rock-salt titanium carbide (gap: HSE06, wavelength: 193, period: 100, width: 30, height: 150) was studied in an index that was given by hand (remark: with an index that was given by hand), where its wire-grid polarisation extinction ratio for 193 nm light equals 26.8 dB, its wire-grid transmission for the passed polarisation at 193 nm equals 28 %, its real part of the film's complex refractive index at 193 nm equals 2.04 and its optical constant k of the film at 193 nm equals 1.78. Within r²SCAN, CuAgZn2 [Fm-3m] is found to have a mass per unit volume of 8.94 g/cm³, an energy above the convex hull of competing phases of 69 meV atom⁻¹, a cohesive energy of 2.45 eV per atom and a N(E$_{F}$) of 0.23 per eV per atom.